First-principles data

PET-OMat-S+D3(BJ) (machine-learned potential) run on Y₃Au₃Sb₄ (space group I4̄3d, #220), neutral antimony vacancy, relative to the pure elements, supercell of 40 atoms finished: ΔE_f = 2.5 eV
RPBE run on HfSiC2 (space group P3m1), neutral Si vacancy (site 2 of 3), 36-atom cell, from the pure elements (remark: doubtful: it includes the strain energy of another functional's geometry) finished: ΔE_f = 6.2 eV
r2SCAN meta-GGA run on ScGaN2 (space group Cm), neutral O interstitial, under +1% of biaxial strain in the (11-20) plane, 32-atom cell, from the pure elements (remark: doubtful: it includes the strain energy of another functional's geometry) finished: ΔE_f = -0.7 eV
r2SCAN meta-GGA run on HfZrTiN₃ (space group Imm2, #44), neutral titanium on the hafnium site, relative to the pure elements, supercell of 30 atoms (remark: doubtful: it includes the strain energy of another functional's geometry) finished: ΔE_f = 0.1 eV
PW91 run on LaOI (space group P4/nmm, #129), neutral hydrogen in an interstitial position, relative to the pure elements, supercell of 24 atoms (remark: doubtful: it includes the strain energy of another functional's geometry) finished: ΔE_f = 2.9 eV
DFT-LDA run on AgSbBr₄ (space group P2/m, #10), neutral oxygen in an interstitial position, relative to the pure elements, supercell of 24 atoms (remark: doubtful: it includes the strain energy of another functional's geometry) finished: ΔE_f = -0.4 eV
DFT (PBE) run on ordered PbS₀.₅Se₀.₅ (space group P4/mmm, #123), neutral selenium on the lead site (next to 2 S and 4 Se), relative to the pure elements, supercell of 32 atoms (remark: doubtful: it includes the strain energy of another functional's geometry) finished: ΔE_f = 2.4 eV
r2SCAN meta-GGA run on CdZn₅O₆ (space group P3m1, #156), neutral zinc interstitial, relative to the pure elements, supercell of 36 atoms finished: ΔE_f = 1.5 eV